Calculated properties

Crystal  Space group  System  Functional  Result
AgAl<sub>7</sub>  Fm-3m  -  revTPSS  N(E) within ~0.2 eV of E<sub>F</sub> 0.301 states/eV per atom
SrAu3Ga2  P6/mmm  -  AM05  enthalpy of formation -0.48 eV/atom
C12H8AuN5O3  C2  -  r²SCAN+D3(BJ)-ATM  V/N 11.4 Å³ per atom
FeCo4Ni  P6/mmm  -  r²SCAN  N(E) within ~0.2 eV of E<sub>F</sub> 0.754 states/eV per atom; spin polarisation of the electronic states near the Fermi level -62.40 %; maximum site-projected spin moment 2.991 Bohr magnetons; m<sub>L</sub> (most magnetic element) 0.054 Bohr magnetons
Ba<sub>2</sub>MoWO<sub>6</sub>  Fm-3m  -  WC  total magnetic moment per atom 0.14 Bohr magnetons per atom
Mg3BN3  P4/mmm  +2% biaxial strain in the (001) plane  PBEsol  589 nm reflectivity 15.98 %; real part of the complex refractive index at 589 nm 2.324; extinction coefficient k at 589 nm 0.122; real part of the complex refractive index at 193 nm 2.236; extinction coefficient k at 193 nm 1.024
Si<sub>5</sub>Ge<sub>6</sub>C  P3m1  -  PBEsol  589 nm reflectivity 42.67 %; real part of the complex refractive index at 589 nm 4.670; extinction coefficient k at 589 nm 0.660; real part of the complex refractive index at 193 nm 0.871; extinction coefficient k at 193 nm 2.664
CS<sub>2</sub> (carbon bisulfide)  P4<sub>2</sub>/mnm  at 4 GPa  r²SCAN+D3(BJ)  V/N 20.3 Å³ per atom